Cu3TaS3Te (#160) by DFT (r2SCAN) => formation energy -0.64 eV atom⁻¹
Ga2B2NP3 (P3m1) by PET-OMat-S (machine-learned potential) => formation energy 0.18 eV atom⁻¹
CrPd2 (Fmmm) by SevenNet-0 (machine-learned potential) => formation energy 0.01 eV atom⁻¹
imiterite (Ag2HgS2) (#14) by vdW-DF => formation energy -0.22 eV atom⁻¹
PbZnTe2 (#160) by r2SCAN+D3(BJ) => formation energy -0.31 eV atom⁻¹
ordered TaSnS3.5Se0.5 (#156) by DFT (r2SCAN) (remark: doubtful: it includes the strain energy of another functional's geometry) => formation energy -0.78 eV atom⁻¹
TaNb3Pt2Si4 (Cm) by DFT (LDA) (remark: doubtful: it includes the strain energy of another functional's geometry) => formation energy -0.74 eV atom⁻¹
ordered Cd0.25Hg0.75S0.5Te0.25Se0.25 (#44), ordered Imm2 structure with 50% unlike-atom pairs by GAM (remark: doubtful: it includes the strain energy of another functional's geometry) => formation energy -0.08 eV atom⁻¹
ordered AlSnTe0.5Se0.5 (#10) by rev-vdW-DF2 => formation energy -0.27 eV atom⁻¹
RbBaHgBi (#216) by RPA@r2SCAN => formation energy -0.69 eV atom⁻¹
VRhCoNi (#47) by RPA@PBEsol (remark: doubtful: it includes the strain energy of another functional's geometry) => formation energy -0.22 eV atom⁻¹
Ag3In4 (#166) by PET-OMAD-S (machine-learned potential) => formation energy 0.03 eV atom⁻¹
PbCd2ZnSe4 (#1), ordered P1 structure with 58% unlike-atom pairs by OFR2 (remark: doubtful: it includes the strain energy of another functional's geometry) => formation energy -0.59 eV atom⁻¹
C12H10Cl2CdN2O4 (#2) by vdW-DF-cx (remark: doubtful: it includes the strain energy of another functional's geometry) => formation energy -0.41 eV atom⁻¹
Cs3TcO4 (I-42m) by DFT-PBEsol => formation energy -1.62 eV atom⁻¹
MnAu3 (#139) by DFT-PBEsol (remark: not the ground state) => formation energy -0.01 eV atom⁻¹
silicon monoselenide (#216) by DFT (LDA) => formation energy 0.43 eV atom⁻¹
Ca4P2HBr (R-3m) by DFT-PBEsol => formation energy -1.24 eV atom⁻¹
ScGa3Al3Sb7 (R3m) by DFT-PBEsol => formation energy -0.13 eV atom⁻¹
Cr5Fe (#65) by DFT-PBEsol => formation energy 0.06 eV atom⁻¹
Ti10Mn8FeRu (#139) by MACE-MPA-0 (machine-learned potential) => formation energy -0.36 eV atom⁻¹
Hg5MgSe5Te (#25) by GAM => formation energy -0.15 eV atom⁻¹
ZnGa2SSe3 (#1) by hybrid DFT (HSE06) => formation energy -0.79 eV atom⁻¹
AlB2N2P (#156) by MACE-MPA-0 (machine-learned potential) => formation energy -0.62 eV atom⁻¹